Relaxed structures from a DFT study of the P vacancy at the In core of the perfect 60° dislocation in InP (F-43m)

They can include metastable forms and reference structures, such as a clean host or a free molecule. Learned potentials proposed many of the starting structures, and made any amorphous part.

The defect in the dipole's cell (In288P287, charge +3, net moment 2 μB), relaxed in r2SCAN:
575
Lattice="19.6787 -20.5315 -0.9592 23.5939 20.5315 0.4259 0 0 16.707" pbc="T T T"
P 23.807 -3.875 -0.08
In 19.041 -2.969 -0.058
P 16.698 -3.878 0.047
P 31.656 -3.561 0.047
P 21.702 -7.252 0.139
In 24.117 -6.439 0.114
P 11.451 -0.733 0.059
P 21.52 -17.526 0.214
In 23.968 -16.638 0.207
P 24.139 -14.071 0.233
In 26.58 -13.229 0.246
P 26.639 -10.635 0.215
In 21.771 -9.816 0.215
In 16.897 -6.426 0.215
In 31.492 -6.229 0.234
In 16.812 -16.683 0.275
P 16.95 -14.13 0.343
In 19.342 -13.24 0.271
P 19.374 -10.682 0.271
In 29.039 -9.679 0.296
P 29.002 -7.007 0.308
In 14.614 -9.877 0.4
P 14.547 -7.343 0.404
In 12.049 -3.181 0.432
In 34.31 -2.884 0.402
P 12.232 -10.732 0.541
In 9.808 -6.653 0.649
P 42.155 -0.467 0.585
In 37.499 0.442 0.62
P 35.022 -0.402 0.694
P 7.394 -7.349 0.768
P 9.777 -4.155 0.81
P 38.005 2.96 0.774
In 5.341 -2.937 0.927
In 33.429 4.032 0.944
In 35.842 7.28 0.895
P 33.424 6.54 1.006
P 6.037 -0.442 1.128
In 1.328 0.472 1.103
P 31.068 3.122 1.074
In 31.005 10.663 1.11
In 8.536 0.41 1.161
P 9.211 2.907 1.202
In 28.655 7.332 1.182
P 28.61 9.857 1.212
In 11.783 3.657 1.311
P 11.766 6.291 1.283
P 26.309 6.398 1.307
In 14.189 7.232 1.338
P 14.206 9.842 1.277
P 21.484 9.807 1.348
In 16.648 10.675 1.338
In 23.882 10.683 1.312
P 16.73 13.258 1.341
In 26.337 14.143 1.3
In 26.445 3.855 1.366
P 19.114 6.392 1.389
In 21.522 7.248 1.374
P 23.947 13.24 1.35
In 19.18 14.09 1.374
P 19.418 16.652 1.438
P 26.537 16.696 1.394
In 21.873 17.545 1.44
P 14.908 -0.536 1.518
P 24.105 2.936 1.463
P 16.855 2.967 1.457
In 19.268 3.833 1.478
In 17.269 0.422 1.633
P 22.144 -0.466 1.712
P 29.262 -0.545 1.714
In 24.514 0.404 1.741
P 20.265 -3.853 2.046
In 22.641 -2.979 2.049
In 31.392 0.789 2
In 15.5 -3.007 2.118
P 25.385 -7.195 2.225
In 20.474 -6.407 2.221
In 30.632 -2.69 2.182
In 20.358 -16.651 2.308
In 22.94 -13.212 2.321
P 30.268 -10.682 2.345
P 22.999 -10.643 2.304
In 25.422 -9.78 2.298
P 18.095 -7.277 2.304
P 32.738 -7.149 2.327
P 17.943 -17.569 2.354
P 20.527 -14.092 2.352
In 15.798 -13.252 2.44
In 18.179 -9.829 2.362
In 27.697 -6.012 2.42
P 15.801 -10.712 2.477
In 13.357 -6.527 2.505
In 35.217 -6.39 2.469
P 13.229 -3.996 2.498
P 35.428 -3.812 2.518
In 11.036 -9.935 2.645
In 37.947 -2.99 2.575
P 11.004 -7.422 2.718
P 38.583 -0.483 2.703
In 41.036 0.433 2.681
In 34.045 0.663 2.822
In 6.268 -6.462 2.873
In 8.744 -3.211 2.927
In 36.939 3.906 2.875
P 6.348 -3.92 2.997
P 34.54 3.144 3.013
P 37.003 6.433 2.968
In 32.245 7.349 3.11
P 2.455 -0.429 3.188
In 4.908 0.483 3.212
In 29.903 4.003 3.181
P 32.206 9.864 3.181
P 9.509 -0.755 3.271
P 5.476 3.007 3.252
In 7.976 3.817 3.283
P 8.1 6.399 3.296
P 29.858 6.514 3.25
In 27.437 10.709 3.312
P 13.136 2.892 3.425
P 27.638 2.94 3.446
P 15.452 6.392 3.44
In 10.554 7.226 3.353
In 25.113 7.264 3.398
P 17.862 9.816 3.431
P 25.062 9.813 3.392
In 20.285 10.664 3.438
In 13.005 10.757 3.352
P 27.468 13.249 3.375
In 22.78 14.107 3.446
In 13.629 0.358 3.511
In 15.57 3.817 3.517
In 22.903 3.826 3.54
P 22.735 6.379 3.461
In 17.881 7.245 3.469
P 20.364 13.228 3.46
P 23.012 16.664 3.522
In 25.427 17.587 3.493
P 20.515 2.965 3.579
P 25.79 -0.707 3.732
In 26.51 -3.371 3.84
P 18.527 -0.458 3.76
In 20.905 0.425 3.769
In 28.033 0.422 3.781
P 23.96 -3.865 4.102
In 19.047 -2.976 4.117
P 16.701 -3.877 4.224
P 11.449 -0.732 4.242
P 21.675 -7.272 4.319
In 24.066 -6.422 4.282
P 21.517 -17.529 4.391
In 16.809 -16.685 4.45
In 23.966 -16.642 4.383
P 24.135 -14.078 4.409
In 19.338 -13.245 4.445
In 26.576 -13.24 4.42
P 19.367 -10.689 4.446
P 26.641 -10.653 4.389
In 21.765 -9.829 4.39
In 29.066 -9.767 4.417
P 29.082 -7.148 4.35
In 16.899 -6.424 4.393
In 31.522 -6.256 4.4
P 31.671 -3.569 4.37
P 16.946 -14.133 4.518
In 14.619 -9.872 4.576
P 14.55 -7.339 4.581
In 12.049 -3.18 4.609
In 34.308 -2.879 4.621
P 12.237 -10.723 4.717
In 9.808 -6.654 4.825
P 42.154 -0.468 4.764
In 37.492 0.442 4.798
P 7.394 -7.351 4.943
P 35.014 -0.396 4.88
P 9.778 -4.156 4.985
P 38.002 2.959 4.95
In 5.339 -2.937 5.102
In 33.445 4.06 5.126
In 35.853 7.292 5.072
P 33.436 6.563 5.182
P 6.033 -0.443 5.303
In 8.53 0.41 5.333
In 1.326 0.471 5.281
P 31.091 3.171 5.256
In 31.004 10.661 5.284
P 9.209 2.906 5.376
In 28.654 7.326 5.351
P 28.609 9.852 5.384
In 11.782 3.654 5.484
In 26.444 3.842 5.525
P 11.764 6.287 5.454
P 26.308 6.388 5.476
In 14.187 7.23 5.513
In 21.524 7.243 5.545
P 14.205 9.84 5.454
P 21.484 9.804 5.523
In 16.647 10.675 5.514
In 23.882 10.682 5.486
P 23.946 13.239 5.526
P 16.731 13.257 5.52
In 26.336 14.142 5.475
P 24.122 2.877 5.605
P 16.854 2.967 5.632
In 19.269 3.831 5.647
P 19.114 6.391 5.564
In 19.18 14.091 5.552
P 19.417 16.652 5.622
P 26.536 16.695 5.57
In 21.873 17.545 5.62
P 14.907 -0.534 5.694
In 24.56 0.316 5.783
In 17.27 0.422 5.806
P 22.16 -0.485 5.872
P 29.331 -0.431 5.893
P 20.285 -3.854 6.215
P 27.695 -3.832 6.214
In 22.679 -3.007 6.161
In 31.429 0.852 6.212
In 15.502 -3.004 6.293
In 30.108 -2.895 6.339
P 25.376 -7.236 6.374
In 20.472 -6.406 6.401
In 27.815 -6.39 6.449
P 17.938 -17.572 6.529
In 20.353 -16.657 6.485
P 20.52 -14.099 6.528
In 22.933 -13.227 6.499
P 22.987 -10.663 6.479
P 30.269 -10.701 6.519
In 18.182 -9.827 6.539
In 25.405 -9.807 6.47
P 18.094 -7.275 6.484
P 32.737 -7.157 6.514
In 15.804 -13.246 6.618
In 35.215 -6.395 6.649
P 15.804 -10.707 6.654
In 13.359 -6.523 6.681
P 13.231 -3.994 6.674
P 35.429 -3.819 6.718
In 11.042 -9.928 6.822
In 37.942 -2.993 6.761
P 11.006 -7.416 6.895
P 38.578 -0.485 6.88
In 41.031 0.431 6.859
In 6.267 -6.463 7.048
In 34.055 0.683 7.017
In 8.741 -3.213 7.1
In 36.952 3.918 7.055
P 37.01 6.443 7.145
P 6.346 -3.921 7.171
P 34.558 3.162 7.19
In 32.255 7.365 7.287
P 9.503 -0.756 7.444
P 2.455 -0.43 7.365
In 4.907 0.48 7.389
P 5.474 3.004 7.428
In 29.915 4.042 7.352
P 29.865 6.548 7.43
P 32.211 9.878 7.358
In 7.975 3.812 7.459
P 8.1 6.392 7.472
In 10.557 7.214 7.531
In 27.438 10.708 7.485
In 13.001 10.75 7.531
P 27.468 13.248 7.55
P 13.135 2.896 7.601
P 27.646 3.002 7.627
P 15.45 6.393 7.616
P 22.739 6.363 7.623
In 17.88 7.245 7.643
In 25.113 7.262 7.566
P 17.861 9.816 7.607
P 25.062 9.812 7.565
In 20.285 10.665 7.611
P 20.364 13.228 7.637
In 22.78 14.106 7.623
In 13.632 0.365 7.686
P 20.518 2.96 7.745
In 15.57 3.819 7.691
In 22.912 3.803 7.679
P 23.013 16.663 7.701
In 25.427 17.586 7.671
P 18.536 -0.456 7.929
In 20.919 0.421 7.925
In 28.074 0.495 7.932
P 25.76 -0.487 7.961
In 26.341 -2.997 8.238
P 23.932 -3.857 8.284
In 19.056 -2.973 8.279
In 24.116 -6.418 8.449
P 16.707 -3.873 8.398
P 11.449 -0.737 8.395
P 21.707 -7.256 8.489
P 29.095 -7.199 8.549
P 31.585 -3.572 8.463
P 21.515 -17.532 8.568
In 16.811 -16.684 8.628
In 23.963 -16.648 8.56
P 24.132 -14.085 8.586
In 26.573 -13.251 8.597
In 19.341 -13.241 8.622
P 19.373 -10.683 8.623
P 26.637 -10.667 8.563
In 21.77 -9.817 8.564
In 29.072 -9.806 8.606
In 16.899 -6.421 8.571
In 31.517 -6.227 8.578
P 16.949 -14.131 8.695
In 14.622 -9.869 8.753
P 14.551 -7.336 8.759
In 12.045 -3.184 8.783
In 34.217 -2.887 8.777
P 12.24 -10.719 8.894
P 42.152 -0.469 8.94
In 9.809 -6.65 9.002
In 37.486 0.437 8.976
P 7.395 -7.344 9.12
P 35.012 -0.415 9.057
P 38.005 2.956 9.128
P 9.773 -4.152 9.162
In 35.857 7.296 9.248
In 5.342 -2.939 9.279
In 33.451 4.065 9.3
P 31.095 3.176 9.424
P 33.439 6.569 9.359
P 6.036 -0.444 9.48
In 8.533 0.409 9.512
In 1.325 0.468 9.458
In 28.658 7.345 9.531
In 31.007 10.669 9.462
P 9.21 2.904 9.554
P 11.764 6.283 9.637
P 14.204 9.837 9.634
P 28.611 9.867 9.563
In 11.783 3.653 9.665
In 26.445 3.878 9.703
P 19.115 6.392 9.737
P 26.309 6.417 9.657
In 14.187 7.227 9.692
In 21.525 7.243 9.706
P 21.485 9.803 9.694
In 16.646 10.674 9.693
In 23.884 10.68 9.661
P 23.947 13.238 9.702
P 16.729 13.255 9.701
In 19.178 14.087 9.731
In 26.337 14.14 9.652
P 26.539 16.694 9.747
P 16.855 2.969 9.805
P 24.104 2.956 9.8
In 19.27 3.832 9.814
P 19.418 16.649 9.803
In 21.872 17.543 9.798
P 14.905 -0.53 9.868
In 17.269 0.424 9.973
In 24.511 0.428 10
P 22.148 -0.465 10.054
P 29.323 -0.424 10.056
In 22.654 -2.988 10.333
P 20.272 -3.85 10.391
P 27.681 -3.811 10.384
In 31.428 0.852 10.375
In 15.497 -3.002 10.462
In 30.121 -2.893 10.479
In 25.405 -9.819 10.644
P 25.367 -7.243 10.56
In 20.483 -6.403 10.567
In 27.787 -6.386 10.605
P 17.938 -17.572 10.708
In 20.353 -16.657 10.662
P 20.519 -14.099 10.706
In 22.932 -13.228 10.675
P 22.985 -10.663 10.655
P 30.27 -10.709 10.713
In 18.185 -9.825 10.715
P 18.103 -7.273 10.657
P 32.728 -7.156 10.689
In 15.806 -13.245 10.794
P 15.807 -10.706 10.831
In 35.204 -6.39 10.825
P 13.228 -3.993 10.848
In 13.36 -6.522 10.859
P 35.399 -3.813 10.869
In 37.921 -2.993 10.929
In 11.044 -9.926 10.999
In 41.03 0.43 11.034
P 11.007 -7.414 11.072
P 38.578 -0.489 11.055
In 6.269 -6.459 11.227
In 34.056 0.682 11.182
In 36.953 3.918 11.229
In 8.744 -3.21 11.281
P 37.012 6.444 11.321
P 6.349 -3.917 11.351
P 34.559 3.162 11.365
P 2.456 -0.431 11.541
In 29.921 4.047 11.519
In 32.257 7.369 11.462
P 32.212 9.881 11.535
P 9.509 -0.753 11.623
In 4.909 0.479 11.567
P 5.474 3.002 11.606
In 7.975 3.81 11.637
P 29.867 6.552 11.606
P 8.099 6.39 11.651
In 10.557 7.209 11.716
P 25.064 9.822 11.746
In 27.44 10.714 11.666
In 13 10.753 11.709
P 27.47 13.253 11.729
P 13.136 2.9 11.784
P 27.645 3.018 11.8
P 15.451 6.393 11.796
P 22.731 6.405 11.805
In 17.882 7.243 11.82
In 25.115 7.274 11.75
P 17.861 9.813 11.785
In 20.286 10.658 11.788
P 20.364 13.222 11.815
In 22.78 14.103 11.8
In 25.431 17.584 11.847
In 13.633 0.367 11.867
P 20.508 2.974 11.924
In 15.573 3.819 11.869
In 22.883 3.861 11.861
P 23.017 16.66 11.875
P 18.519 -0.452 12.105
P 25.741 -0.457 12.135
In 20.894 0.436 12.097
In 28.061 0.512 12.077
In 19.029 -2.97 12.444
In 26.319 -2.973 12.382
P 23.914 -3.845 12.459
In 24.107 -6.41 12.629
P 16.69 -3.877 12.57
P 31.576 -3.567 12.634
P 11.453 -0.734 12.581
P 21.516 -17.53 12.745
In 23.965 -16.646 12.737
P 26.638 -10.661 12.741
In 21.771 -9.817 12.74
P 21.703 -7.254 12.664
P 29.077 -7.167 12.727
In 16.903 -6.423 12.744
In 16.811 -16.684 12.805
P 24.132 -14.082 12.763
In 19.341 -13.24 12.8
In 26.574 -13.247 12.773
P 19.373 -10.682 12.8
In 29.068 -9.783 12.787
In 31.512 -6.223 12.752
P 16.949 -14.131 12.873
In 14.622 -9.87 12.93
P 14.552 -7.337 12.935
In 34.218 -2.887 12.944
In 12.049 -3.181 12.961
P 12.24 -10.719 13.071
P 42.154 -0.469 13.115
In 37.49 0.438 13.149
In 9.809 -6.65 13.18
P 35.015 -0.416 13.225
P 7.395 -7.345 13.298
P 9.777 -4.152 13.34
P 38.004 2.957 13.305
In 35.858 7.296 13.424
In 5.343 -2.937 13.459
In 33.453 4.068 13.472
P 33.44 6.571 13.535
In 1.327 0.469 13.634
P 31.094 3.186 13.598
In 31.008 10.668 13.64
P 6.039 -0.442 13.658
In 8.537 0.411 13.692
P 9.211 2.908 13.734
In 28.661 7.341 13.71
P 28.613 9.864 13.743
In 11.783 3.663 13.849
P 11.76 6.299 13.83
P 26.312 6.417 13.838
P 14.2 9.842 13.815
In 23.884 10.683 13.842
In 26.338 14.143 13.831
In 26.453 3.877 13.886
P 19.115 6.393 13.918
In 14.187 7.232 13.871
In 21.522 7.249 13.901
P 21.485 9.807 13.878
In 16.644 10.674 13.869
P 23.948 13.24 13.881
P 16.722 13.256 13.875
In 19.175 14.086 13.906
P 26.539 16.696 13.926
P 14.907 -0.534 14.048
P 16.855 2.969 13.986
P 24.089 3.012 13.969
In 19.268 3.835 14.001
P 19.418 16.647 13.963
In 21.873 17.542 13.968
In 24.463 0.501 14.131
P 22.127 -0.449 14.225
P 29.331 -0.404 14.204
In 17.269 0.423 14.159
In 22.579 -2.978 14.474
In 31.444 0.867 14.538
P 20.224 -3.86 14.561
P 27.683 -3.796 14.556
In 15.501 -3.005 14.646
In 30.134 -2.844 14.643
P 25.364 -7.236 14.734
In 20.48 -6.411 14.746
In 20.355 -16.655 14.839
P 22.984 -10.658 14.833
In 25.403 -9.814 14.819
P 18.099 -7.276 14.835
In 27.783 -6.382 14.81
P 17.94 -17.571 14.884
P 20.521 -14.097 14.883
In 22.933 -13.224 14.852
P 30.245 -10.648 14.922
In 18.183 -9.827 14.893
P 32.715 -7.144 14.872
In 15.803 -13.247 14.972
P 15.804 -10.708 15.008
In 13.359 -6.524 15.035
In 35.202 -6.394 15.003
P 13.23 -3.994 15.028
P 35.429 -3.818 15.021
In 37.945 -2.993 15.096
In 11.041 -9.93 15.176
P 11.006 -7.417 15.249
P 38.582 -0.486 15.23
In 41.034 0.432 15.21
In 34.068 0.679 15.348
In 6.268 -6.461 15.405
In 36.95 3.917 15.406
P 6.349 -3.919 15.529
In 8.744 -3.21 15.458
P 34.555 3.159 15.54
P 37.008 6.442 15.499
In 32.256 7.361 15.641
P 2.458 -0.429 15.718
In 4.911 0.483 15.744
In 29.916 4.035 15.701
P 32.211 9.874 15.713
P 9.509 -0.755 15.802
P 5.477 3.008 15.784
In 7.978 3.819 15.816
P 8.1 6.403 15.83
P 29.866 6.54 15.788
In 27.439 10.711 15.844
In 10.548 7.249 15.905
In 25.113 7.269 15.932
P 25.063 9.817 15.925
In 12.993 10.763 15.888
P 27.469 13.25 15.907
In 13.631 0.361 16.043
P 13.138 2.894 15.959
P 27.647 2.994 15.986
In 15.572 3.818 16.048
P 15.452 6.392 15.972
P 22.733 6.389 15.994
In 17.882 7.245 16
P 17.862 9.815 15.961
In 20.286 10.664 15.968
P 20.365 13.227 15.99
In 22.781 14.107 15.976
In 25.428 17.587 16.024
In 25.986 -2.802 16.115
P 20.509 2.97 16.11
In 22.89 3.839 16.077
P 23.014 16.664 16.051
In 28.087 0.48 16.239
P 18.527 -0.454 16.291
P 25.698 -0.322 16.277
In 20.903 0.434 16.297
